crystal	symmetry	case	theory	result
monoclinic Ge₃Si	Cm	+3% isotropic strain within the (001) plane	GFN1-xTB (tight binding)	computed bandgap 0.00 eV
trigonal TaSiC₂	P3m1	-	DFT (PBE)	formation energy from the elements 0.07 eV atom⁻¹
trigonal Ta₄NbVC₂N₄	P3m1	-	DFT (PBE)	electronic DOS in a window of about ±0.4 eV centered on the Fermi energy 0.425 states/eV per atom
δ-Al3Ni2	P-3m1	+0.8% uniaxial strain along [0001]	SevenNet-l3i5 (machine-learned potential)	average volume per atom 13.9 Å3/atom